DFT results

Task: estimate the DFT-PBEsol result for Tl2PbI3Cl (space group Cm).
Answer: average electronic part of the relative permittivity 5.348 and long-wavelength refractive index n_∞ averaged over polarisation directions 2.312